DFT results

When hexagonal MoP in P6₃/mmc (NiAs-type before relaxation) is calculated with TPSS, the N(E) within ~0.4 eV of EF is 0.403 states/eV per atom.
When tetragonal La₃Ti₂FeO₉ in P4/mmm (16 GPa) is calculated with GGA-PBE, the N(E) within ~0.4 eV of EF is 0.315 states/eV per atom.
We ran r2SCAN+D3(BJ) on NbW2MoSe8 in Pmm2 (+1.5% biaxial strain in the (010) plane) (remark: doubtful: the average over energy may be far from the value at the Fermi level itself, and can even change the other way) and found that its N(E) within ~0.4 eV of EF is 0.234 states/eV per atom.
We ran GGA-PBEsol on Nb2WMoTe8 in Pmm2 (remark: doubtful) and found that its N(E) within ~0.4 eV of EF is 0.512 states/eV per atom.
We ran r2SCAN+D3(BJ) on Mo3HfS8 in P-6m2 and found that its N(E) within ~0.4 eV of EF is 0.103 states/eV per atom.
We ran GGA-PBE on trigonal MgZn₄CuO₆ in P3m1 (lattice parameters set to MgZn₄CdO₆ values) and found that its N(E) within ~0.4 eV of EF is 0.252 states/eV per atom, its spin polarisation in the vicinity of the Fermi level is -37.09 % and its largest on-site spin moment is 0.359 Bohr magnetons.
We ran WC on orthorhombic Ba₂LaCu₃O₇ in Pmmm and found that its N(E) within ~0.4 eV of EF is 0.494 states/eV per atom.
We ran GGA-PBEsol on orthorhombic ordered Ta₀.₂₅Nb₀.₇₅O₂ in Cmmm (+3.6% [010]/[100] shear strain) (remark: doubtful: this method may have relaxed the cell to another structure than the given one) and found that its N(E) within ~0.4 eV of EF is 0.461 states/eV per atom.